Simulation summary

Calculations on Ga2PdRh3 [P2/m] with r²SCAN yield a formation energy of -0.47 eV/atom.